Computed values

| Crystal | Symmetry | Method | Field gradient Vzz (Cr) [×10²¹ V/m²] | Field gradient's asymmetry (Cr) | Quadrupole coupling size (Cr) [MHz] | Highest NQR line (Cr) [MHz] | Field gradient Vzz (Ni) [×10²¹ V/m²] | Field gradient's asymmetry (Ni) |
|---|---|---|---|---|---|---|---|---|
| CrNi2Ru | Pmmn, #59 | DFT-r2SCAN | -0.36 | 0.45 | 1.32 | 0.681 | 1.13 | 0.29 |